{"compound": "BiAlO3", "space_group": "No. 87", "method": "r2SCAN", "γ (most stable face and termination) [J m⁻²]": 0.60}
{"compound": "Ba4Pd", "space_group": "No. 63", "system": "element: Pd", "method": "r2SCAN", "γ (most stable face and termination) [J m⁻²]": 0.24, "work function of the most stable termination of the lowest-energy surface [eV]": 2.31, "top-view Pd coverage of the most stable facet [%]": 0.00}
{"compound": "CsRh4Pd6Zn4As4", "space_group": "Cmmm", "method": "r2SCAN+rVV10", "γ (most stable face and termination) [J m⁻²]": 0.47}
{"compound": "Fe7AlB6", "space_group": "No. 51", "system": "element: Al", "method": "r2SCAN", "γ (most stable face and termination) [J m⁻²]": 1.97, "work function of the most stable termination of the lowest-energy surface [eV]": 4.05, "top-view Al coverage of the most stable facet [%]": 89}
{"compound": "Ba3Sr2Sc4NbO13", "space_group": "No. 123", "method": "r2SCAN", "γ (most stable face and termination) [J m⁻²]": 0.44, "work function of the most stable termination of the lowest-energy surface [eV]": 1.15}
{"compound": "Sc2GeN", "space_group": "No. 194", "method": "r2SCAN", "γ (most stable face and termination) [J m⁻²]": 1.26, "work function of the most stable termination of the lowest-energy surface [eV]": 3.22}
{"compound": "CsSc4S6", "space_group": "P21/m", "method": "r2SCAN", "γ (most stable face and termination) [J m⁻²]": 0.25}
{"compound": "KSc3Te4", "space_group": "No. 164", "method": "r2SCAN+rVV10", "γ (most stable face and termination) [J m⁻²]": 0.54, "work function of the most stable termination of the lowest-energy surface [eV]": 1.93}
{"compound": "BaLa3Sb2Te2", "space_group": "No. 123", "method": "r2SCAN+rVV10", "γ (most stable face and termination) [J m⁻²]": 0.42, "work function of the most stable termination of the lowest-energy surface [eV]": 2.49}
{"compound": "LaHf2N3", "space_group": "No. 194", "method": "r2SCAN", "γ (most stable face and termination) [J m⁻²]": 1.54, "work function of the most stable termination of the lowest-energy surface [eV]": 3.12}
{"compound": "K3Y15Sn4Se14", "space_group": "No. 2", "method": "r2SCAN", "γ (most stable face and termination) [J m⁻²]": 0.34}
{"compound": "Zr4N3", "space_group": "No. 12", "method": "r2SCAN", "γ (most stable face and termination) [J m⁻²]": 1.62, "work function of the most stable termination of the lowest-energy surface [eV]": 2.79}
{"compound": "CsSc12Si2Te12", "space_group": "No. 11", "method": "r2SCAN+rVV10", "γ (most stable face and termination) [J m⁻²]": 0.27, "work function of the most stable termination of the lowest-energy surface [eV]": 1.15}
{"compound": "Ca2Y2HfCO2N2", "space_group": "No. 160", "method": "r2SCAN", "γ (most stable face and termination) [J m⁻²]": 1.82, "work function of the most stable termination of the lowest-energy surface [eV]": 2.83}
{"compound": "Y15ThN16", "space_group": "Im-3m", "method": "r2SCAN", "γ (most stable face and termination) [J m⁻²]": 1.09, "work function of the most stable termination of the lowest-energy surface [eV]": 1.91}
{"compound": "Ba2YO3", "space_group": "No. 164", "method": "r2SCAN+rVV10", "γ (most stable face and termination) [J m⁻²]": 0.51, "work function of the most stable termination of the lowest-energy surface [eV]": 2.55}
{"compound": "BaLaTi2N4", "space_group": "P4/nmm", "method": "r2SCAN", "γ (most stable face and termination) [J m⁻²]": 0.26, "work function of the most stable termination of the lowest-energy surface [eV]": 2.66}
{"compound": "Sr3Nb2O7", "space_group": "No. 139", "method": "r2SCAN", "γ (most stable face and termination) [J m⁻²]": 0.67, "work function of the most stable termination of the lowest-energy surface [eV]": 2.13}
{"compound": "BaHf12C3N12", "space_group": "No. 12", "method": "r2SCAN", "γ (most stable face and termination) [J m⁻²]": 0.37, "work function of the most stable termination of the lowest-energy surface [eV]": 2.55}
{"compound": "La11AgAl6B60", "space_group": "No. 123", "system": "element: Al", "method": "r2SCAN", "γ (most stable face and termination) [J m⁻²]": 1.08, "work function of the most stable termination of the lowest-energy surface [eV]": 4.37, "top-view Al coverage of the most stable facet [%]": 75}
{"compound": "Ca4IrIn", "space_group": "No. 2", "system": "element: Ir", "method": "r2SCAN", "γ (most stable face and termination) [J m⁻²]": 0.55, "top-view Ir coverage of the most stable facet [%]": 10}
{"compound": "BaSr2La2YTe6", "space_group": "No. 115", "method": "r2SCAN+rVV10", "γ (most stable face and termination) [J m⁻²]": 0.44, "work function of the most stable termination of the lowest-energy surface [eV]": 2.02}
{"compound": "Sr2NiPdB2N2", "space_group": "No. 115", "method": "r2SCAN", "γ (most stable face and termination) [J m⁻²]": 0.59, "work function of the most stable termination of the lowest-energy surface [eV]": 1.36}
{"compound": "Ba4MgAu5", "space_group": "No. 11", "method": "r2SCAN", "γ (most stable face and termination) [J m⁻²]": 0.36, "work function of the most stable termination of the lowest-energy surface [eV]": 2.18}
{"compound": "KSc4GeS4", "space_group": "No. 166", "method": "r2SCAN", "γ (most stable face and termination) [J m⁻²]": 0.56, "work function of the most stable termination of the lowest-energy surface [eV]": 2.15}
{"compound": "CaY6ZrCON6", "space_group": "P4/mmm", "method": "r2SCAN+rVV10", "γ (most stable face and termination) [J m⁻²]": 0.91, "work function of the most stable termination of the lowest-energy surface [eV]": 1.42}
{"compound": "BaLa5ZnS5", "space_group": "P4/nmm", "method": "r2SCAN", "γ (most stable face and termination) [J m⁻²]": 0.36}
{"compound": "BaLa4Y3Sb3Te5", "space_group": "No. 123", "method": "r2SCAN+rVV10", "γ (most stable face and termination) [J m⁻²]": 0.47, "work function of the most stable termination of the lowest-energy surface [eV]": 1.35}
{"compound": "Sc3Te3Se", "space_group": "No. 214", "method": "r2SCAN+rVV10", "γ (most stable face and termination) [J m⁻²]": 0.53, "work function of the most stable termination of the lowest-energy surface [eV]": 4.09}
{"compound": "W8Fe2Al", "space_group": "No. 139", "system": "element: Al", "method": "r2SCAN", "γ (most stable face and termination) [J m⁻²]": 1.58, "work function of the most stable termination of the lowest-energy surface [eV]": 3.73, "top-view Al coverage of the most stable facet [%]": 80}
{"compound": "Y2HfN3", "space_group": "P63/mmc", "method": "r2SCAN", "γ (most stable face and termination) [J m⁻²]": 1.51, "work function of the most stable termination of the lowest-energy surface [eV]": 2.88}
{"compound": "Nb2W3Ir", "space_group": "P4/mmm", "system": "element: Ir", "method": "r2SCAN", "γ (most stable face and termination) [J m⁻²]": 2.42, "work function of the most stable termination of the lowest-energy surface [eV]": 4.46}